| Compound | Case | Method | Remark | Result |
|---|---|---|---|---|
| reaction Mo(C6H6)2* → Mo(cyclo[CCHCHCHCHCH])(C6H6)* + H* on Mo(110) precovered with 4.6 O per nm² | slab area 1.75 × 10⁻¹⁴ cm² per cell | harmonic transition-state theory on rev-vdW-DF2 | this method missed its lab check on clean surfaces' barriers; any barrier to entering the layer is left out; may be too fast, as any rise to the separated fragments isn't counted | log10 of the reactive sticking coefficient at 300 °C, neglecting site blocking by the layer 0.0 |
| elementary step O2* → 2O* on Ru(10-15) in the presence of 5.9 C2H5* per nm² | slab area 1.35 × 10⁻¹⁴ cm² per cell | harmonic transition-state theory on r2SCAN+rVV10//rev-vdW-DF2 | the same calculation in rev-vdW-DF2 missed its lab check on clean surfaces' barriers; the layer has a lower arrangement that the search missed; the layer rearranges into a higher form than its reference, and a lower one may exist; the search may have missed a lower arrangement of the layer; any barrier to entering the layer is left out | log10 of the reactive sticking coefficient at 300 °C, neglecting site blocking by the layer 0.0 |
| reaction Ir(EtCp)(cod)* → Ir(cod)* + (EtCp)* on Ir(111) precovered with 0.6 (EtCp) per nm² | 1.61 nm² cell, cod: 1,5-cyclooctadiene | harmonic transition-state theory on RPBE//rev-vdW-DF2 | a lower path, on which other bonds change too, may exist; any barrier to entering the layer is left out; the saddle is mainly another motion than the bond's breaking; may be too fast, as any rise to the separated fragments isn't counted | log10 of the reactive sticking coefficient at 300 °C, neglecting site blocking by the layer -22.5 |
| the reaction Si2H6* → SiH3SiH2* + H* on Si-terminated tetragonal MoSi2(112) precovered with 16.9 Si per nm² | 1.24 nm² cell | harmonic transition-state theory on r2SCAN+rVV10//rev-vdW-DF2 | the same calculation in rev-vdW-DF2 missed its lab check on clean surfaces' barriers; the layer has a lower arrangement that the search missed; the surface itself rearranges; counts from the reactant's rearranged layer | log10 of the reaction probability per gas-surface collision at 300 °C -2.5 |